formula, space group, system, functional, result, measured
tetragonal In2MgPd5, "I4/mmm, No. 139", -, r2SCAN, imaginary part of the interband dielectric function at 0.5 eV 55; imaginary part of the interband dielectric function at 0.75 eV 30; imaginary part of the interband dielectric function at 1 eV 22; imaginary part of the interband dielectric function at 1.25 eV 18; imaginary part of the interband dielectric function at 1.5 eV 16; imaginary part of the interband dielectric function at 2 eV 11, -
tetragonal GdInRh2, "P4/mmm, No. 123", -, r2SCAN, magnetic moment at the Gd site 7.02 μB; magnetic moment at the Rh site -0.07 μB, -
trigonal CDy2F2, "P-3m1, No. 164", -, r2SCAN, splitting of the top two valence bands 0.00 eV, -
orthorhombic Ge2InLiSr2, "Pnma, No. 62", -, r2SCAN, avg. Bader charge (Li) 0.86 e; avg. Bader charge (Sr) 1.32 e; avg. Bader charge (In) -0.12 e; avg. Bader charge (Ge) -1.69 e, -
monoclinic Au4In7La3, "C2/m, No. 12", -, r2SCAN, occupation n_5d per La atom 2.2; La 5d-band center vs. E_F (occupied states) -2.29 eV; occupation n_4f per La atom 0.2; La 4f-band center vs. E_F (occupied states) -1.69 eV; occupation n_5d per Au atom 9.5; Au 5d-band center vs. E_F (occupied states) -4.99 eV, -
Ni3(PO4)2·8H2O, C2/m, -, r2SCAN+U+rVV10, occupation n_2p per O atom 5.1; occupied O 2p band centre relative to the VBM -3.87 eV, -
monoclinic GaLaRu, "C2/m, No. 12", -, r2SCAN, La–Ru nearest-neighbor distance 2.52 Å; Ru–Ga nearest-neighbor distance 2.55 Å, -
Sc2Ru2Ga, P4/mbm, -, r2SCAN, imaginary part of the interband dielectric function at 3 eV 20; imaginary part of the interband dielectric function at 5 eV 7.6, -
tetragonal GaNb2, "P4_2/mnm, No. 136", -, r2SCAN, real part ε_1 of the complex permittivity for 633 nm light -5.3; imaginary part of the dielectric function at 633 nm 26, -
CrB-type tantalum monoboride, -, -, r2SCAN, calculated band gap with SOC 0.00 eV, "band gap = 0 eV (a metal, no gap)"
rhombohedral AlGa2MgPd4, "R-3m, No. 166", -, r2SCAN, 11 component of the elastic stiffness tensor in Voigt notation 230 GPa; 12 component of the elastic stiffness tensor in Voigt notation 117 GPa; 13 component of the elastic stiffness tensor in Voigt notation 94.2 GPa; 33 component of the elastic stiffness tensor in Voigt notation 217 GPa; 44 component of the elastic stiffness tensor in Voigt notation 37.5 GPa; 14 component of the elastic stiffness tensor in Voigt notation -21.1 GPa, -
Sr5Ca2Sn3N2, Cmmm, 119Sn Mössbauer spectrum, r2SCAN, mean IS (vs. CaSnO3 or SnO2) 1.94 mm/s, -
orthorhombic Ca3Pd3Sn, "Cmcm, No. 63", -, r2SCAN, CIELAB lightness L* 76; a* 6; color parameter b* 2; CIELAB chroma C* 6, -
half-Heusler PbPdZr, "F-43m, No. 216", -, r2SCAN shifted to the HSE06 gap + SOC, static refractive index n(0) 4.45; ε_inf 19.8; refractive index at a wavelength of 589 nm 5.19; absorption threshold for vertical transitions at α = 1 μm⁻¹ 1.10 eV; calculated onset energy in excess of the band gap E_g 0.61 eV; absorption threshold for vertical transitions at α = 10 μm⁻¹ 1.47 eV, -
NiRhIn2, P4/mmm, -, r2SCAN, ρλ along the worst axis 12.6 ×10⁻¹⁶ Ω m², -
rhombohedral F12K2ScV3, "R-3m, No. 166", -, r2SCAN+U, enthalpy of formation -3.4 eV/atom, -
cubic AgCu4Zr, "F-43m, No. 216", -, r2SCAN, bulk modulus K 152 GPa, -
hexagonal CGeTiV, "P-6m2, No. 187", -, r2SCAN, V quadrupolar coupling constant C_Q (absolute value) 0.254 MHz; highest ν_NQR(V) 0.054 MHz; electric field gradient (EFG) V_zz at carbon nuclei 0.02 ×10²¹ V/m², -
monoclinic Fe3(HPO4)4·4H2O, "P2_1/c, No. 14", -, HSE06, calculated energy band gap 1.9 eV, -
cubic cesium potassium antimonide, -, -, r2SCAN+rVV10, cell volume per atom 39 Å³ per atom, -
CsRb3K2As2, P3m1, -, r2SCAN+rVV10, E_above_hull 3 meV/atom; crystal binding energy relative to isolated atoms 1.86 eV/atom; ρ 3.17 g/cm3, -
ZrV(PO4)2, C2/m, -, r2SCAN+U shifted to the HSE06 gap, static refractive index n(0) 1.83; ε_inf 3.33; refractive index at a wavelength of 589 nm 1.89; optical birefringence (λ → ∞) 0.144; double refraction for 589 nm light 0.227; absorption threshold for vertical transitions at α = 1 μm⁻¹ 2.72 eV, -
orthorhombic IrRh2V, "Cmcm, No. 63", -, r2SCAN, imaginary part of the interband dielectric function at 0.5 eV 53; imaginary part of the interband dielectric function at 0.75 eV 46; imaginary part of the interband dielectric function at 1 eV 39; imaginary part of the interband dielectric function at 1.25 eV 48; imaginary part of the interband dielectric function at 1.5 eV 56; imaginary part of the interband dielectric function at 2 eV 64, -
triclinic C10H12CdN10O12, "P-1, No. 2", -, r2SCAN+rVV10, electric field gradient (EFG) V_zz at cadmium nuclei 9.55 ×10²¹ V/m²; asymmetry parameter η of the Cd EFG tensor 0.30, -
triclinic CuLa2O6Rh, "P-1, No. 2", -, r2SCAN+U, occupation n_4d per Rh atom 7.0; Rh 4d-band center vs. E_F (occupied states) -3.38 eV; occupation n_2p per O atom 4.8; O 2p-band center vs. E_F (occupied states) -3.24 eV, -
Ta3V3Pt2, R32, -, r2SCAN, avg. Bader charge (Ta) 0.71 e; avg. Bader charge (V) 0.79 e; avg. Bader charge (Pt) -2.24 e, -
hexagonal C2CrY, "P6_3/mmc, No. 194", -, r2SCAN, N_4d(E_F) of Y in states/(eV·Y atom) 0.40; N_3d(E_F) of Cr in states/(eV·Cr atom) 0.88; N_2p(E_F) of C in states/(eV·C atom) 0.099, -
Na2LaBiO4, P2/m, -, r2SCAN, electron m* (∥ b) 0.28 m₀; effective mass of electrons at an angle of 3° to the normal of the (100) plane 0.71 m₀; electron effective mass at 3° from the c axis 0.96 m₀, -
tetragonal AgAuTi4, "P4/mmm, No. 123", -, r2SCAN, average imaginary part of the interband relative permittivity (800–2500 nm) 36, -
orthorhombic GeSe2Y4, "Cmcm, No. 63", -, r2SCAN+rVV10, magnetization M 0.0 μ_B/atom, -
trigonal ordered Hf0.75Zr0.25Zn2, "P3m1, No. 156", -, r2SCAN, magnetization M 0.3 μ_B/atom, -
rhombohedral Ir4MgSc3, "R-3m, No. 166", -, r2SCAN, average imaginary part of the interband relative permittivity (800–2500 nm) 27, -